With r²SCAN, we obtain for EuCdP₂O₇ in P1̄, no. 2 a Bader volume averaged over Eu sites of 18.1 Å^3, a Bader volume averaged over Cd sites of 14.8 Å^3, a Bader volume averaged over P sites of 2.8 Å^3 and a Bader volume averaged over O sites of 14.7 Å^3.
With r²SCAN, we obtain for MgCd₂O₃ in Cc, no. 9 a Bader volume averaged over Mg sites of 5.2 Å^3, a Bader volume averaged over Cd sites of 17.2 Å^3 and a Bader volume averaged over O sites of 16.0 Å^3.
With r2SCAN+rVV10, we obtain for C₄H₇CuNO₅ in P2₁/c, no. 14 a Bader volume averaged over N sites of 10.0 Å^3, a Bader volume averaged over H sites of 4.1 Å^3, a Bader volume averaged over Cu sites of 10.5 Å^3, a Bader volume averaged over C sites of 6.4 Å^3 and a Bader volume averaged over O sites of 16.0 Å^3.
With r²SCAN, we obtain for Pd₃Au₂Zn₄ in C2/m, no. 12 a Bader volume averaged over Pd sites of 16.5 Å^3, a Bader volume averaged over Au sites of 19.1 Å^3 and a Bader volume averaged over Zn sites of 11.3 Å^3.
Calculations on Rb2Zn2F7 in Cmmm with r²SCAN yield a Bader volume averaged over Rb sites of 25.9 Å^3, a Bader volume averaged over Zn sites of 9.3 Å^3 and a Bader volume averaged over F sites of 15.5 Å^3.
With r²SCAN, we obtain for Y₃PdCu₂ in P4/mmm, no. 123 a Bader volume averaged over Y sites of 16.3 Å^3, a Bader volume averaged over Pd sites of 27.5 Å^3 and a Bader volume averaged over Cu sites of 24.8 Å^3.
Calculations on Cs3LaSb2Te6 in C2/m with r2SCAN+rVV10 yield a Bader volume averaged over Cs sites of 40.8 Å^3, a Bader volume averaged over La sites of 24.2 Å^3, a Bader volume averaged over Sb sites of 25.8 Å^3 and a Bader volume averaged over Te sites of 47.6 Å^3.
Calculations on DyAl in Pbcm, no. 57 with r²SCAN yield a Bader volume averaged over Dy sites of 19.9 Å^3 and a Bader volume averaged over Al sites of 26.4 Å^3.
Calculations on Ba₃Bi₂MnO₉ in P3̄m1, no. 164 with r2SCAN+U yield a Bader volume averaged over Ba sites of 22.6 Å^3, a Bader volume averaged over Bi sites of 13.2 Å^3, a Bader volume averaged over Mn sites of 7.5 Å^3 and a Bader volume averaged over O sites of 13.5 Å^3.
Calculations on Cu2Au5Al in Pbam with r²SCAN yield a Bader volume averaged over Cu sites of 11.3 Å^3, a Bader volume averaged over Au sites of 19.3 Å^3 and a Bader volume averaged over Al sites of 6.0 Å^3.
Calculations on Cu2InGaTe4 in I-4 with r2SCAN+rVV10 yield a Bader volume averaged over Cu sites of 17.0 Å^3, a Bader volume averaged over In sites of 24.1 Å^3, a Bader volume averaged over Ga sites of 18.4 Å^3 and a Bader volume averaged over Te sites of 37.5 Å^3.
With r²SCAN, we obtain for PdPt₆Sb₂ in Immm, no. 71 a Bader volume averaged over Pd sites of 15.5 Å^3, a Bader volume averaged over Pt sites of 18.0 Å^3 and a Bader volume averaged over Sb sites of 16.6 Å^3.
With r2SCAN+rVV10, we obtain for CaSn₃Te₄ in I4/mmm, no. 139 a Bader volume averaged over Ca sites of 15.0 Å^3, a Bader volume averaged over Sn sites of 25.8 Å^3 and a Bader volume averaged over Te sites of 40.8 Å^3.
With r²SCAN, we obtain for Ta₂RhPt in P4/mmm, no. 123 a Bader volume averaged over Ta sites of 13.6 Å^3, a Bader volume averaged over Rh sites of 16.7 Å^3 and a Bader volume averaged over Pt sites of 19.5 Å^3.
Calculations on barium metaniobate in P4/m, no. 83 with r²SCAN yield a Bader volume averaged over Ba sites of 22.8 Å^3, a Bader volume averaged over Nb sites of 9.0 Å^3 and a Bader volume averaged over O sites of 14.1 Å^3.
With r²SCAN, we obtain for MgPdAgGa in F4̄3m, no. 216 a Bader volume averaged over Mg sites of 5.5 Å^3, a Bader volume averaged over Pd sites of 22.0 Å^3, a Bader volume averaged over Ag sites of 20.3 Å^3 and a Bader volume averaged over Ga sites of 15.5 Å^3.
Calculations on Gd₆TcO₁₂ in R3̄, no. 148 with r²SCAN yield a Bader volume averaged over Gd sites of 14.6 Å^3, a Bader volume averaged over Tc sites of 9.3 Å^3 and a Bader volume averaged over O sites of 14.1 Å^3.
With r²SCAN, we obtain for V2RhIr in Cmmm a Bader volume averaged over V sites of 9.5 Å^3, a Bader volume averaged over Rh sites of 16.7 Å^3 and a Bader volume averaged over Ir sites of 18.8 Å^3.
With r2SCAN+rVV10, we obtain for C₁₆H₉MnO₆ in P1̄, no. 2 a Bader volume averaged over Mn sites of 9.0 Å^3, a Bader volume averaged over H sites of 5.4 Å^3, a Bader volume averaged over C sites of 10.0 Å^3 and a Bader volume averaged over O sites of 18.0 Å^3.
Calculations on Sc12Co5Al in Immm with r²SCAN yield a Bader volume averaged over Sc sites of 14.2 Å^3, a Bader volume averaged over Co sites of 27.3 Å^3 and a Bader volume averaged over Al sites of 38.6 Å^3.
Calculations on KAgZnS2 in Cmme with r2SCAN+rVV10 yield a Bader volume averaged over K sites of 22.6 Å^3, a Bader volume averaged over Ag sites of 22.6 Å^3, a Bader volume averaged over Zn sites of 12.5 Å^3 and a Bader volume averaged over S sites of 29.9 Å^3.
Calculations on RbBrCl₃ in P1, no. 1 with r2SCAN+rVV10 yield a Bader volume averaged over Rb sites of 28.4 Å^3, a Bader volume averaged over Br sites of 32.3 Å^3 and a Bader volume averaged over Cl sites of 30.9 Å^3.
With r2SCAN+rVV10, we obtain for CH₈BeF₄LiNO in P2₁/c, no. 14 a Bader volume averaged over F sites of 15.3 Å^3.
Calculations on Y₅IrTe₄ in I4/mmm, no. 139 with r2SCAN+rVV10 yield a Bader volume averaged over Y sites of 16.8 Å^3, a Bader volume averaged over Ir sites of 37.1 Å^3 and a Bader volume averaged over Te sites of 39.6 Å^3.
With r²SCAN, we obtain for SnNb3Se6 in P6322 a Bader volume averaged over Sn sites of 25.3 Å^3, a Bader volume averaged over Nb sites of 14.4 Å^3 and a Bader volume averaged over Se sites of 28.3 Å^3.
Calculations on Ba₂CuIn₇ in P4̄m2, no. 115 with r²SCAN yield a Bader volume averaged over Ba sites of 29.5 Å^3, a Bader volume averaged over Cu sites of 22.2 Å^3 and a Bader volume averaged over In sites of 29.2 Å^3.
Calculations on K₃Ce₂TiS₆ in C2/m, no. 12 with r2SCAN+rVV10 yield a Bader volume averaged over K sites of 21.0 Å^3, a Bader volume averaged over Ce sites of 20.3 Å^3, a Bader volume averaged over Ti sites of 10.8 Å^3 and a Bader volume averaged over S sites of 32.4 Å^3.
Calculations on BaPt₂ in P6/mmm, no. 191 with r²SCAN yield a Bader volume averaged over Ba sites of 25.2 Å^3 and a Bader volume averaged over Pt sites of 26.2 Å^3.
With r²SCAN, we obtain for Sr5ZrTi4O15 in R-3m a Bader volume averaged over Sr sites of 15.9 Å^3, a Bader volume averaged over Zr sites of 9.5 Å^3, a Bader volume averaged over Ti sites of 6.7 Å^3 and a Bader volume averaged over O sites of 12.9 Å^3.
Calculations on SrYB₁₂ in Fm3̄m, no. 225 with r²SCAN yield a Bader volume averaged over Sr sites of 16.2 Å^3, a Bader volume averaged over Y sites of 15.4 Å^3 and a Bader volume averaged over B sites of 9.1 Å^3.
Calculations on Pa₂PN₅ in C2/c, no. 15 with r²SCAN yield a Bader volume averaged over Pa sites of 16.5 Å^3, a Bader volume averaged over P sites of 3.5 Å^3 and a Bader volume averaged over N sites of 14.5 Å^3.
Calculations on Zr₆Au₅In in Immm, no. 71 with r²SCAN yield a Bader volume averaged over Zr sites of 15.4 Å^3, a Bader volume averaged over Au sites of 25.0 Å^3 and a Bader volume averaged over In sites of 22.4 Å^3.